DFT results

Within rev-vdW-DF2, the reaction Si3H8* → SiH3SiHSiH3* + H* on Co/Si-terminated CoSi(100) precovered with 2.6 acac per nm² (1.56 nm² cell, acac: acetylacetonate) (remark: this method missed its lab check on clean surfaces' barriers) is found to have a reverse activation barrier from the separately adsorbed products of 0.41 eV and an apparent activation energy relative to the gas-phase reactant of -1.21 eV.

the reaction SiN(CH3)2* → N(CH3)2* + Si* on Ru/Si-terminated CsCl-type RuSi(110) precovered with 6.2 C per nm² (0.97 nm² cell) was studied in r2SCAN+rVV10//rev-vdW-DF2 (remark: the same calculation in rev-vdW-DF2 missed its lab check on clean surfaces' barriers; the surface itself rearranges; the saddle has no imaginary mode on a rigid slab; the layer rearranges into a higher form than its reference, and a lower one may exist; may include a further rebuilding of the surface; the barrier may be too low, as DFT didn't follow the whole path; the saddle is mainly another motion than the bond's breaking), where its reverse activation barrier from the separately adsorbed products equals 1.44 eV.

the reaction SiH3CH3* → CH3* + SiH3* on Si-terminated NbSi2(10-12) precovered with 7.8 CH3 per nm² (1.53 nm² cell) was studied in r2SCAN+rVV10//rev-vdW-DF2 (remark: the same calculation in rev-vdW-DF2 missed its lab check on clean surfaces' barriers; the surface itself rearranges; the layer rearranges into a higher form than its reference, and a lower one may exist; the barrier may be far too high, as the path may not begin at the reactant's lowest pose; may include a further rebuilding of the surface; only an estimate, as no saddle converged), where its reverse activation barrier from the separately adsorbed products equals 0.91 eV.

Within rev-vdW-DF2, the reaction Ni(dmap)2* → Ni(dmap)* + dmap* on Ni/Si-terminated NiSi(111) precovered with 13.0 Si per nm² (1.54 nm² cell, dmap: 1-dimethylamino-2-propoxide) (remark: this method missed its lab check on clean surfaces' barriers; the surface itself rearranges; the search may have missed a lower arrangement of the layer) is found to have a reverse activation barrier from the separately adsorbed products of 3.63 eV.

the reaction Ir(CH2CHCH2)(CH2CCH2)* → Ir(CH2CHCH2)* + CH2CCH2* on Si-terminated IrSi(011) (axes b < a < c) precovered with 15.3 Si per nm² (1.57 nm² cell) was studied in RPBE//rev-vdW-DF2 (remark: the surface itself rearranges; an adsorbed state may be short-lived; the saddle has no imaginary mode on a rigid slab; the layer is metastable; the saddle is mainly another motion than the bond's breaking), where its reverse activation barrier from the separately adsorbed products equals 2.19 eV.

Within RPBE//rev-vdW-DF2, the reaction CH3CH2OH* → CH3CHOH* + H* on Ir(111) precovered with 7.8 CO per nm² (1.03 nm² cell) (remark: the layer rearranges into a higher form than its reference, and a lower one may exist) is found to have a reverse activation barrier from the separately adsorbed products of 0.72 eV, an apparent activation energy relative to the gas-phase reactant of 2.11 eV and a change in transition-state energy from the clean surface, with both energies relative to the gas of 1.39 eV.

Within rev-vdW-DF2, H loss from adsorbed AlH(CH3)2 to give Al(CH3)2* and H* on the Al/Sc termination of Al3Sc(111) after preadsorption of 8.6 Br atoms nm⁻² (1.16 nm² cell) (remark: this method missed its lab check on clean surfaces' barriers; the layer rearranges into a higher form than its reference, and a lower one may exist; an adsorbed state may be short-lived; the saddle has no imaginary mode on a rigid slab) is found to have a reverse activation barrier from the separately adsorbed products of 0.61 eV.

Within RPBE//rev-vdW-DF2, O2(ads) → 2 O(ads) on Rh(211) with 5.6 preadsorbed Cl atoms per nm² (1.07 nm² cell) (remark: the saddle is mainly another motion than the bond's breaking) is found to have a reverse activation barrier from the separately adsorbed products of 1.71 eV and a change in transition-state energy from the clean surface, with both energies relative to the gas of 1.58 eV.

the SiH3Cl* → SiH3* + Cl* step on PtSi(011) with Si termination, axes b < a < c, and 17.7 Pt per nm² preadsorbed (1.58 nm² cell) was studied in optB88-vdW//rev-vdW-DF2 (remark: the same calculation in rev-vdW-DF2 missed its lab check on clean surfaces' barriers; a bond is so stretched that an adsorbate may be little more than its pieces; the path may rise further; only an estimate, as no saddle converged; further bonds break past the saddle; the top lies below the separated reactants or products), where its reverse activation barrier from the separately adsorbed products equals 1.08 eV.

CH3CH2I* dissociation to CH2CH2I* + H* on Cl/Mo(110) with 8.9 Cl atoms/nm² (1.12 nm² cell) was studied in rev-vdW-DF2 (remark: this method missed its lab check on clean surfaces' barriers; the layer rearranges into a higher form than its reference, and a lower one may exist; the barrier may be too high, as the path starts above the reactants' lowest state), where its reverse activation barrier from the separately adsorbed products equals 0.52 eV.

the reaction SiH3Cl* → SiH3* + Cl* on Si-terminated MnP-type RhSi(011) (axes b < a < c) precovered with 4.4 PF3 per nm² (1.58 nm² cell) was studied in optB88-vdW//rev-vdW-DF2 (remark: the same calculation in rev-vdW-DF2 missed its lab check on clean surfaces' barriers), where its reverse activation barrier from the separately adsorbed products equals 1.71 eV and its apparent activation energy relative to the gas-phase reactant equals 0.99 eV.

Within RPBE//rev-vdW-DF2, H loss from SiH3Cl* to give SiH2Cl* and H* on the Si-terminated (112) facet of tetragonal-phase MoSi2 already carrying 19.4 Mo adatoms per nm² (1.24 nm² cell) (remark: an adsorbed state may be short-lived; the path may rise further; only an estimate, as no saddle converged) is found to have a reverse activation barrier from the separately adsorbed products of 2.49 eV.

Within r2SCAN+rVV10//rev-vdW-DF2, the reaction CH3CH2I* → CH2CH2I* + H* on Ru(0001) precovered with 4.9 I per nm² (1.02 nm² cell) (remark: the same calculation in rev-vdW-DF2 missed its lab check on clean surfaces' barriers; an adsorbed state may be short-lived) is found to have a reverse activation barrier from the separately adsorbed products of 0.59 eV.

Within rev-vdW-DF2, surface reaction Si3H8* → SiH3SiH2* + SiH3* over Si-terminated C54-phase TiSi2(111) pre-covered by 1.7 adsorbed C6H6 per square nanometre (1.82 nm² cell) (remark: this method missed its lab check on clean surfaces' barriers) is found to have a reverse activation barrier from the separately adsorbed products of 1.18 eV and an apparent activation energy relative to the gas-phase reactant of -0.05 eV.

Within optB88-vdW//rev-vdW-DF2, the reaction NiCl2* → NiCl* + Cl* on Al/Ni-terminated NiAl(110) precovered with 12.8 Al per nm² (0.94 nm² cell) (remark: the same calculation in rev-vdW-DF2 missed its lab check on clean surfaces' barriers; the surface itself rearranges) is found to have a reverse activation barrier from the separately adsorbed products of 0.53 eV.

Within optB88-vdW//rev-vdW-DF2, dissociation of adsorbed WCl6 into WCl5* and Cl* on Si-terminated WSi2(112) (tetragonal phase) bearing 4.8 CH3 per nm² (1.24 nm² cell) (remark: the same calculation in rev-vdW-DF2 missed its lab check on clean surfaces' barriers; an adsorbed state may be short-lived; the barrier may be too high, as the path starts above the reactants' lowest state; the layer rearranges into a higher form than its reference, and a lower one may exist) is found to have a reverse activation barrier from the separately adsorbed products of 0.38 eV.

Within optB88-vdW//rev-vdW-DF2, the reaction SiH3Cl* → SiH2Cl* + H* on Si-terminated TaSi2(10-12) precovered with 7.9 CH3 per nm² (1.53 nm² cell) (remark: the same calculation in rev-vdW-DF2 missed its lab check on clean surfaces' barriers; the surface itself rearranges; the layer has a lower arrangement that the search missed) is found to have a reverse activation barrier from the separately adsorbed products of 1.12 eV.

the reaction C2* → 2 C* on Al/Co-terminated CoAl(110) precovered with 14.3 Al per nm² (0.91 nm² cell) was studied in r2SCAN+rVV10//rev-vdW-DF2 (remark: the same calculation in rev-vdW-DF2 missed its lab check on clean surfaces' barriers; the surface itself rearranges; the barrier may be too high, as the path starts above the reactants' lowest state; the slab's lower magnetic state isn't used), where its reverse activation barrier from the separately adsorbed products equals 1.81 eV.

Within rev-vdW-DF2, AlH(CH3)2* ⟶ AlH(CH3)* + CH3* on Al-terminated θ-CuAl2(001) with an hfac areal density of 2.2 per nm² (1.83 nm² cell, hfac: hexafluoroacetylacetonate) (remark: this method missed its lab check on clean surfaces' barriers; the layer rearranges into a lower form than its reference; the surface itself rearranges; counts from the reactant's rearranged layer; the search may have missed a lower arrangement of the layer) is found to have a reverse activation barrier from the separately adsorbed products of 0.60 eV.